Simulation summary

Calculations on tetragonal Sc2ZrRu5Si2 (P4/mbm) with DFT (r2SCAN) yield a Zr quadrupolar coupling magnitude of 9.61 MHz, a highest zero-field quadrupole resonance frequency of the Zr nuclei of 2.88 MHz, a principal EFG component V_zz at the Si site of 0.54 ×10²¹ V/m² and a (V_xx − V_yy)/V_zz at the Si site of 0.45.

With r2SCAN+U shifted to the HSE06 gap, we obtain for tetragonal CoGaCrO4 (P4122) a direct-transition absorption onset at α = 1 × 10⁴ cm⁻¹ of 4.22 eV, a computed offset of the absorption onset above the band gap of 0.28 eV, a direct-transition absorption onset at α = 10 × 10⁴ cm⁻¹ of 4.44 eV, a direct contribution to the absorption coefficient at 589 nm of 0.00 per μm and an ideal PCE at 0.5 μm absorber thickness (direct transitions only) of 0.0 %.